Mo (Im-3m), Cl-Cl pair (Cl on Mo's site), 108-site supercell, 4.46 Å apart, on lattice sites 4.46 Å apart, sharing no host neighbours by DFT-r2SCAN -> change in the relaxation volume on pairing 0.6 Å³, largest displacement of a host atom 0.09 Å, Bader charge of Cl -0.79 e, shortest Cl-Mo distance (the lower of its 2 distinct values) 2.46 Å, shortest Cl-Mo distance (the higher of its 2 distinct values) 2.47 Å, displacement of Cl off the lattice site (the lower of its 2 distinct values) 0.47 Å